Computed values

## Al3As2Sb (I-4m2, no. 119)
DFT (PBE) results
calculated max. energy gap near EF: 1.184 eV
calculated HOMO-LUMO gap: 1.184 eV

## KNaSe (F-43m)
hybrid DFT (HSE06) results
calculated max. energy gap near EF: 2.893 eV
calculated HOMO-LUMO gap: 2.893 eV